Calculated properties

monoclinic Sn₃Si₂CGe₄ [C2] | PBEsol | formation energy per atom: 0.17 eV per atom
trigonal Ba₃AsPO₂Se₆ [P3m1] | MS1 | formation energy per atom: -1.52 eV per atom